Calculated properties

Calculations on neutral antisite P on the Ni sublattice in Ni2P2U (#139) (25-atom cell) with DFT (PBEsol) yield an avg. 1NN radial relaxation around the defect (+ outward, − inward) of 0.222 Å and a largest displacement of a host atom of 0.231 Å.

With DFT (r2SCAN), we obtain for a neutral La-on-Y antisite in LaY2Cu2Al7 (C2/m) (36-atom cell) an avg. 1NN radial relaxation around the defect (+ outward, − inward) of 0.024 Å and a largest displacement of a host atom of 0.035 Å.